ωB97X-D3(BJ) run on transition state of the gas-phase abstraction Rh(acac)(cod) + H → Rh(cyclo[CH2CH2CHCHCH2CHCHCH])(acac) + H2, doublet path; acac: acetylacetonate, cod: 1,5-cyclooctadiene finished: magnitude of the imaginary wavenumber = 1358 cm-1, net Hirshfeld charge on the first reactant moiety = 0.04 e, Nα − Nβ on the first reactant fragment = 0.51